Computed values

1. thermal ALD of ruthenium on Ru(0001) with RuF5 as the precursor, followed by HI and then H2, doses: 10 Pa for 2 s then 100 Pa for 10 s then 100 Pa for 10 s, with 5 s purges: a mean-field microkinetic model on optB88-vdW//rev-vdW-DF2 (worse than guessing on published processes) (remark: this model missed its lab check; no growth of Ru; that may be false, as this functional puts deposition too far uphill; a gap in growth may be false, as a full layer can jam in the model) net Ru atom uptake per ALD cycle at 300 °C 0.030 atoms/nm²